Calculated properties

When AlInN2 (Cm) is calculated with LAK (remark: doubtful: it includes the strain energy of another functional's geometry), the energy of mixing from InN and AlN in the P63mc structure is 39.24 meV/atom. We ran PBE on Al$_{5}$InN$_{6}$ (P31m) and found that its energy of mixing from InN and AlN in the P63mc structure is 22.84 meV/atom.